Computed values

We ran HSE06 on Ag2 Ge1 Mg1 Te4 in I$\bar{4}$2m and found that its κ$_L$ along the highest-κ$_L$ direction (BTE, HSE06, 300 K) is 1.48 W/mK and its HSE06 isotope effect P = κ$_{pure}$/κ$_{nat}$ − 1 on the lattice thermal conductivity at 300 K is 1.17 %.
We ran HSE06 on LiHf2N3 in Cmcm and found that its κ$_L$ along the highest-κ$_L$ direction (BTE, HSE06, 300 K) is 24.62 W/mK and its HSE06 isotope effect P = κ$_{pure}$/κ$_{nat}$ − 1 on the lattice thermal conductivity at 300 K is 0.69 %.